DFT results

Task: estimate the Boltzmann transport with scattering in proportion to the density of states (r2SCAN's bands fitted to HSE06's, with spin-orbit coupling) result for Bi4Te3S3 in R3m (temperature: 600, bands: hse06, doping: 20).
Answer: Seebeck coefficient with 10²⁰ electrons per cm³ at 600 K, with scattering in proportion to the density of states -58 μV/K and Seebeck coefficient with 10²⁰ holes per cm³ at 600 K, with scattering in proportion to the density of states 19 μV/K

Task: estimate the Boltzmann transport with scattering in proportion to the density of states (r2SCAN's bands fitted to HSE06's, with spin-orbit coupling) result for CuZn2AlTe4 in I-42m (temperature: 600, bands: hse06, doping: 20).
Answer: Seebeck coefficient with 10²⁰ electrons per cm³ at 600 K, with scattering in proportion to the density of states -1 μV/K and Seebeck coefficient with 10²⁰ holes per cm³ at 600 K, with scattering in proportion to the density of states 117 μV/K